DFT results

[PBE0] Ga3InP4 (space group Pm, no. 6), at 1.5 GPa: theoretical Eg^dir = 2.572 eV
[HSE06] Sc2CuAgSe4 (space group I-42m, no. 121), +1.5% uniaxial strain along [001]: theoretical Eg^dir = 2.341 eV